DFT results

With DFT (PBEsol), we obtain for MgAu₂CoC (space group P4/mmm, No. 123) an average volume per atom of 14 Å3/atom. With OFR2, we obtain for Pb2TcO4 (space group I4/mmm) a spectral reflectance at 589 nm of 27.43 %, a real part of the complex refractive index at 589 nm of 2.792, an extinction coefficient κ (λ = 589 nm) of 1.005, a real part of the complex refractive index at 193 nm of 1.878 and an extinction coefficient κ (λ = 193 nm) of 1.850. Calculations on Pb₃ZnS₄ (space group P-43m, No. 215) with HSE06 hybrid DFT yield a photon energy at which the absorption coefficient reaches 10 μm⁻¹ of 2.432 eV, a spectral reflectance at 589 nm of 23.91 %, a real part of the complex refractive index at 589 nm of 2.913, an extinction coefficient κ (λ = 589 nm) of 0.011, a real part of the complex refractive index at 193 nm of 1.383 and an extinction coefficient κ (λ = 193 nm) of 2.055. With WC, we obtain for Pt2PdNi4 (space group C2/m) (spins ferromagnetic) an average DOS within approximately ±0.4 eV of the Fermi level of 1.466 states/eV per atom, a spin polarization near the Fermi level of -53.02 % and a largest single-site spin moment (m_max) of 0.748 Bohr magnetons. With DFT (PBEsol), we obtain for CuMnO2 (space group P-1) (+2% biaxial strain in the (001) plane) a total magnetic moment per atom of 0.0 μ_B/atom. Calculations on HfZrNb₂Ga₂ (space group I4mm, No. 107) with PET-MAD-S 1.6 (machine-learned potential) yield an average volume per atom of 19 Å3/atom. With B3LYP, we obtain for NaBe4As3 (space group R-3m) a theoretical band gap of 1.8 eV. Calculations on MnFe3PtNi3 (space group Cm) (+2.4% shear strain between [010] and [001]) with r2SCAN meta-GGA (remark: not the ground state) yield an average DOS within approximately ±0.2 eV of the Fermi level of 0.872 states/eV per atom, a spin polarization near the Fermi level of -66.14 % and a largest single-site spin moment (m_max) of 3.707 Bohr magnetons.